Simulation summary

| Crystal | Symmetry | Case | Functional | Result |
|---|---|---|---|---|
| beta-TeO3 | - | +2% strain applied along the [0001] axis | PBEsol | energy relative to the unstrained structure 2.745 meV atom⁻¹; uniaxial stress (tension positive) 3.840 GPa |
| TaNbCu3Al3 | No. 99 | (001) biaxial strain, ε = -3% | PET-OMAD-S (machine-learned potential) | energy relative to the unstrained structure 18.75 meV atom⁻¹; mean in-plane stress (negative in compression) -7.098 GPa |
| HfTi4S10 | No. 12 | (001) biaxial strain, ε = +0.8% | r²SCAN+rVV10 | energy relative to the unstrained structure 0.875 meV atom⁻¹; mean in-plane stress (negative in compression) 0.875 GPa |
| α-AgGaO2 | R-3m | +1% uniaxial strain along [11-20] | PET-OMAD-S (machine-learned potential) | energy relative to the unstrained structure 0.685 meV atom⁻¹; uniaxial stress (tension positive) 1.845 GPa |